First-principles data

At the r2SCAN + T-matrix and Boltzmann transport level, V on C's site in 3C-SiC (F-43m) (charge +3, V relaxed off the site, like an interstitial beside a vacancy, no free-carrier scattering, 1e20 defects/cm³) (remark: this method missed its lab check on dopants that give free carriers; the defect's scattering is probably a little low) shows an average phonon-defect relaxation rate 1/τ at 2 THz, force-constant change only of 0.60 ns⁻¹, an average phonon-defect relaxation rate 1/τ at 3 THz, force-constant change only of 4.4 ns⁻¹, an average phonon-defect relaxation rate 1/τ at 4 THz, force-constant change only of 30 ns⁻¹, an average phonon-defect relaxation rate 1/τ at 6 THz, force-constant change only of 160 ns⁻¹, an average phonon-defect relaxation rate 1/τ at 8 THz, force-constant change only of 190 ns⁻¹ and an average phonon-defect relaxation rate 1/τ at 12 THz, force-constant change only of 220 ns⁻¹. According to PBEsol (partly with r2SCAN force constants) + T-matrix and Boltzmann transport, Pt on Al's site in wurtzite AlN (P63mc) (charge -3, Pt relaxed off the site, no free-carrier scattering, 1e20 defects/cm³) (remark: the same calculation in r2SCAN missed its lab check on dopants that give free carriers; the defect's scattering is probably a little low) has an average phonon-defect relaxation rate 1/τ at 2 THz, force-constant change only of 1.5 ns⁻¹, an average phonon-defect relaxation rate 1/τ at 3 THz, force-constant change only of 10 ns⁻¹, an average phonon-defect relaxation rate 1/τ at 4 THz, force-constant change only of 150 ns⁻¹, an average phonon-defect relaxation rate 1/τ at 6 THz, force-constant change only of 230 ns⁻¹, an average phonon-defect relaxation rate 1/τ at 8 THz, force-constant change only of 210 ns⁻¹ and an average phonon-defect relaxation rate 1/τ at 12 THz, force-constant change only of 170 ns⁻¹. According to HSE06 (partly with r2SCAN force constants) + T-matrix and Boltzmann transport, Cu on Al's site in α-Al2O3 (R-3c) (charge -2, Cu relaxed off the site, no free-carrier scattering, 1e20 defects/cm³) (remark: the same calculation in r2SCAN missed its lab check on dopants that give free carriers; the defect's scattering is probably a little low) has an average phonon-defect relaxation rate 1/τ at 2 THz, force-constant change only of 0.80 ns⁻¹, an average phonon-defect relaxation rate 1/τ at 3 THz, force-constant change only of 4.6 ns⁻¹, an average phonon-defect relaxation rate 1/τ at 4 THz, force-constant change only of 98 ns⁻¹, an average phonon-defect relaxation rate 1/τ at 6 THz, force-constant change only of 130 ns⁻¹, an average phonon-defect relaxation rate 1/τ at 8 THz, force-constant change only of 160 ns⁻¹ and an average phonon-defect relaxation rate 1/τ at 12 THz, force-constant change only of 180 ns⁻¹. At the HSE06 (partly with r2SCAN force constants) + T-matrix and Boltzmann transport level, K on a lattice site in diamond (C) (charge +1, 2 unpaired electrons, no free-carrier scattering, 1e20 defects/cm³) (remark: the same calculation in r2SCAN missed its lab check on dopants that give free carriers; leaves out scattering by the defect's spin or reorientation; from a small supercell, whose images affect the defect strongly; rough, as it relaxed to another structure than r2SCAN's; that move may be an artifact of one k-point) shows an average phonon-defect relaxation rate 1/τ at 4 THz, force-constant change only of 1.6 ns⁻¹, an average phonon-defect relaxation rate 1/τ at 6 THz, force-constant change only of 13 ns⁻¹, an average phonon-defect relaxation rate 1/τ at 8 THz, force-constant change only of 130 ns⁻¹, an average phonon-defect relaxation rate 1/τ at 12 THz, force-constant change only of 150 ns⁻¹, an average phonon-defect relaxation rate 1/τ at 16 THz, force-constant change only of 140 ns⁻¹ and an average phonon-defect relaxation rate 1/τ at 24 THz, force-constant change only of 130 ns⁻¹. According to HSE06 (partly with r2SCAN force constants) + T-matrix and Boltzmann transport, a Fe dopant on a Sn site in rutile SnO2 (P42/mnm) (charge +1, 3 unpaired electrons, no free-carrier scattering, 1e20 defects/cm³) (remark: the same calculation in r2SCAN missed its lab check on dopants that give free carriers; the defect's scattering is probably a little low; leaves out scattering by the defect's spin or reorientation; the change in the bonds probably reaches beyond the atoms calculated) has an average phonon-defect relaxation rate 1/τ at 1.5 THz, force-constant change only of 0.36 ns⁻¹, an average phonon-defect relaxation rate 1/τ at 2 THz, force-constant change only of 1.3 ns⁻¹, an average phonon-defect relaxation rate 1/τ at 3 THz, force-constant change only of 25 ns⁻¹, an average phonon-defect relaxation rate 1/τ at 4 THz, force-constant change only of 52 ns⁻¹, an average phonon-defect relaxation rate 1/τ at 6 THz, force-constant change only of 61 ns⁻¹ and an average phonon-defect relaxation rate 1/τ at 8 THz, force-constant change only of 91 ns⁻¹. According to r2SCAN + T-matrix and Boltzmann transport, a Pt dopant on a Zn site in ZnInGaO4 (R3m) (ordered model, charge +2, 2 unpaired electrons, no free-carrier scattering, 1e20 defects/cm³) (remark: this method missed its lab check on dopants that give free carriers; the defect's scattering is probably a little low; leaves out scattering by the defect's spin or reorientation; the real, disordered material conducts heat much less well) has an average phonon-defect relaxation rate 1/τ at 0.5 THz, force-constant change only of 0.38 ns⁻¹, an average phonon-defect relaxation rate 1/τ at 1 THz, force-constant change only of 12 ns⁻¹, an average phonon-defect relaxation rate 1/τ at 1.5 THz, force-constant change only of 320 ns⁻¹, an average phonon-defect relaxation rate 1/τ at 2 THz, force-constant change only of 72 ns⁻¹, an average phonon-defect relaxation rate 1/τ at 3 THz, force-constant change only of 61 ns⁻¹ and an average phonon-defect relaxation rate 1/τ at 4 THz, force-constant change only of 61 ns⁻¹. According to r2SCAN + T-matrix and Boltzmann transport, a C dopant on a B site in cubic BAs (F-43m) (neutral, 1 unpaired electron, 1e20 defects/cm³) (remark: this method missed its lab check; leaves out scattering by the defect's spin or reorientation; rough, as its electronic state depends on the k-points; sensitive to a small gap between the defect's levels) has an average phonon-defect relaxation rate 1/τ at 1.5 THz, force-constant change only of 0.17 ns⁻¹, an average phonon-defect relaxation rate 1/τ at 2 THz, force-constant change only of 0.58 ns⁻¹, an average phonon-defect relaxation rate 1/τ at 3 THz, force-constant change only of 3.9 ns⁻¹, an average phonon-defect relaxation rate 1/τ at 4 THz, force-constant change only of 21 ns⁻¹, an average phonon-defect relaxation rate 1/τ at 6 THz, force-constant change only of 32 ns⁻¹ and an average phonon-defect relaxation rate 1/τ at 8 THz, force-constant change only of 35 ns⁻¹. At the HSE06 (partly with r2SCAN force constants) + T-matrix and Boltzmann transport level, a Mg dopant on a Ga site in GaAs (charge -1, no free-carrier scattering, 1e20 defects/cm³) (remark: the same calculation in r2SCAN missed its lab check on dopants that give free carriers; the defect's scattering is probably a little low) shows an average phonon-defect relaxation rate 1/τ at 0.5 THz, force-constant change only of 0.020 ns⁻¹, an average phonon-defect relaxation rate 1/τ at 1 THz, force-constant change only of 0.40 ns⁻¹, an average phonon-defect relaxation rate 1/τ at 1.5 THz, force-constant change only of 4.5 ns⁻¹, an average phonon-defect relaxation rate 1/τ at 2 THz, force-constant change only of 56 ns⁻¹, an average phonon-defect relaxation rate 1/τ at 3 THz, force-constant change only of 29 ns⁻¹ and an average phonon-defect relaxation rate 1/τ at 4 THz, force-constant change only of 2.0 ns⁻¹.